Simulation summary

CdI2-type NiO2, wavelength: 589; HSE06 with independent particles; HSE06 absorption coefficient at 589 nm: 0 per μm; electronic contribution to the relative permittivity from HSE06 bands at the independent-particle level: 7.94
Ga2ZnIr2RuGe2 (Pnn2), temperature: 300; HSE06 hybrid DFT (remark: k-mesh untested); lattice contribution to the thermal conductivity at 300 K, maximum over all directions (Boltzmann transport, HSE06): 2.00 W/mK; HSE06-BTE average κ_lat at 300 K with no isotope scattering: 1.72 W/mK; lattice thermal conductivity κa at 300 K (Boltzmann transport, HSE06 hybrid functional): 1.66 W/mK; BTE-calculated LTC along the b axis at 300 K using HSE06: 2.00 W/mK; HSE06 lattice thermal conductivity κ_lat in the c direction at 300 K from the phonon Boltzmann equation: 1.47 W/mK
La4Y2O9 (C2/m); r2SCAN meta-GGA; enthalpy of formation: -3.73 eV per atom
BeGeF6 (R-3); r2SCAN meta-GGA; compression modulus: 62 GPa
WSBr (F-43m); r²SCAN+rVV10; enthalpy of formation: -0.71 eV per atom
Dy9H11S8 (R-3m); r²SCAN+rVV10; enthalpy of formation: -1.63 eV per atom
CuCaP(10-13) slab (P63/mmc); r²SCAN+rVV10; surface energy: 1.27 J m⁻²
CaAsPO6 (P-6c2), (20-21) surface; r2SCAN meta-GGA; surface energy: 0.81 J m⁻²
TiO2 (C2/m); r2SCAN meta-GGA; G-modulus: 46 GPa; Young's modulus E: 120 GPa [measured: TiO2 (phase not stated): Young's modulus = 276 GPa; TiO2 (rutile, P42/mnm): shear modulus = 112.4 GPa (ultrasonic)]
Mo2V2O11 (P1); r²SCAN+rVV10; compression modulus: 101 GPa
cubic BAs (F-43m); evGW0; theoretical bandgap: 2.09 eV [measured: band gap = 1.82 eV (zincblende)]
Co2NiCaO6 (C2/m); DD-r²SCANH; theoretical bandgap: 2.52 eV